First-principles data

hexagonal TaFeB (P-62m, no. 189)
functional: r2SCAN
d(log moment)/d(log volume): 3.36
modulus of hydrostatic compression: 262 GPa

trigonal Zr10AuBi6 (P-31m, no. 162)
functional: r2SCAN
volume: 23 Å³ per atom

rhombohedral Pb4SnTeS4 (R3m, no. 160)
functional: r2SCAN+rVV10
average volume of lead atoms by Bader partitioning: 24.9 Å³
average volume of tin atoms by Bader partitioning: 23.4 Å³
average volume of tellurium atoms by Bader partitioning: 37.1 Å³
average volume of sulfur atoms by Bader partitioning: 28.1 Å³

RbTlCO3 (C2/m)
functional: r2SCAN
average volume of rubidium atoms by Bader partitioning: 27.3 Å³
average volume of thallium atoms by Bader partitioning: 35.0 Å³
average volume of carbon atoms by Bader partitioning: 3.5 Å³
average volume of oxygen atoms by Bader partitioning: 16.5 Å³

trigonal Ti6Sb2N (P-3m1, no. 164)
functional: r2SCAN
NN Ti–N separation: 2.07 Å
NN Ti–Sb separation: 2.94 Å

Ra3Tc2O7 (I4/mmm)
functional: r2SCAN
average spin moment per Tc atom including induced moments: 2.64 Bohr magnetons

rhombohedral CaIr3Sn7 (R-3c, no. 167)
functional: r2SCAN
average Bader charge of Ca: 1.45 e
average Bader charge of Ir: -1.33 e
average Bader charge of Sn: 0.36 e

tetragonal U2Co2In (P4/mbm, no. 127)
functional: r2SCAN
average Bader charge of U: 1.06 e
average Bader charge of Co: -0.90 e
average Bader charge of In: -0.30 e

Fr2RbEuF6 (Fm-3m)
functional: r2SCAN
conduction-band density-of-states effective mass: 19 m_e
effective DOS Nc (T = 300 K): 2.1e+21 cm^-3
separation between the lowest conduction band and the next one of the same spin: 3.63 eV
absolute energy difference between the majority- and minority-spin conduction band edges: 3.71 eV
hole density-of-states effective mass: 34 m_e
effective density of states in the valence band at 300 K: 4.9e+21 cm^-3

monoclinic Sr3ZrSi2O9 (P2_1/c, no. 14)
functional: r2SCAN shifted to the HSE06 gap
long-wavelength refractive index: 1.73
electronic contribution to the dielectric constant: 2.99
RI at 589 nm: 1.75
birefringence in the long-wavelength limit: 0.022
589 nm birefringence: 0.024
Abbe coefficient: 54

tetragonal AgGaSiS4 (I-4, no. 82)
functional: r2SCAN
me* (∥ ab): 0.28 m_e
electron effective mass along [001]: 0.45 m_e

Na2Cr2SnSe6 (C2/m)
functional: r2SCAN
VB1–VB2 splitting in the spin channel of the VBM: 0.00 eV

rhombohedral TlInAt2 (R-3m, no. 166)
functional: r2SCAN+SOC
VB spin splitting: 0.00 meV
valence-band spin-splitting constant: 0.00 eV Å
spin-orbit-induced spin splitting in the conduction band: 0.00 meV
conduction-band spin-splitting coefficient α: 0.00 eV Å

Te (R-3m)
functional: r2SCAN+rVV10
hydrostatic pressure coefficient of the energy gap: -119 meV/GPa
computed band gap volume deformation potential: 2.79 eV
computed change in the smallest direct energy gap per unit volumetric strain: 3.58 eV
modulus of hydrostatic compression: 23.6 GPa
experimental value: Te (P3121): bulk modulus 23 GPa (measurement temperature between 1 and 300 K); Te (phase not stated): pressure slope of the gap -180 meV/GPa (light polarized parallel to c, to 2 kbar, optical absorption edge)

orthorhombic RbLiNd2S4 (Cmcm, no. 63)
functional: r2SCAN+rVV10 shifted to the HSE06 gap
long-wavelength refractive index: 2.25
electronic contribution to the dielectric constant: 5.04
RI at 589 nm: 2.37
birefringence in the long-wavelength limit: 0.052
589 nm birefringence: 0.070
E_onset (direct absorption, α = 1/μm): 3.06 eV

orthorhombic Hf3Co2Ni (Cmmm, no. 65)
functional: r2SCAN
Hf 5d projected DOS at the Fermi level (states/eV per Hf atom): 0.65
Co 3d projected DOS at the Fermi level (states/eV per Co atom): 0.24
Ni 3d projected DOS at the Fermi level (states/eV per Ni atom): 0.63